{"compound": "barium metavanadate", "space_group": "Pbam", "method": "HISS", "remark": "without LO-TO splitting", "maximum zone-center phonon frequency (no LO-TO splitting) [cm⁻¹]": 1078}
{"compound": "Pb2SSe", "space_group": "I41/amd", "method": "r2SCAN-L", "V/N [A^3/atom]": 28.2}
{"compound": "magnesium metastannate", "space_group": "Cmcm", "method": "mBEEF", "V/N [A^3/atom]": 10.9}
{"compound": "BaPdGe3", "space_group": "Fmm2", "method": "HSE", "electronic DOS in a window of about ±0.4 eV centered on the Fermi energy [states/eV per atom]": 0.296}
{"compound": "Th2NAsO", "space_group": "P3m1", "method": "r²SCAN", "lowest optical phonon frequency at Γ (imaginary shown as negative) [cm⁻¹]": 91.01, "orientationally averaged electronic relative permittivity εr,∞": 8.640, "static refractive index n(0) averaged over directions": 2.939}
{"compound": "Mg2LaNbO6", "space_group": "R3", "method": "HSE", "formation energy per atom [eV atom⁻¹]": -2.98}
{"compound": "TaS2", "space_group": "R-3m", "system": "-2.4% uniaxial strain along [1-100]", "method": "r2SCAN+D3(BJ)", "lattice parameter a [Å]": 3.307, "c-axis length [Å]": 18.19, "density [g/cc]": 6.983, "average distance from each atom to its closest neighbor [Å]": 2.450, "minimum distance from S to its nearest neighbors [Å]": 2.450, "largest S–ligand distance in the first coordination shell [Å]": 2.462, "expt.": "unstrained TaS2 (trigonal): density = 7.1 g/cm³ (powder, pyknometric)"}
{"compound": "SrCuSb", "space_group": "P-6m2", "system": "on the lattice of SrPtSb", "method": "r²SCAN", "basal-plane ρλ [10⁻¹⁶ Ω m²]": 86.72, "out-of-plane (c-axis) ρλ product [10⁻¹⁶ Ω m²]": 112.7}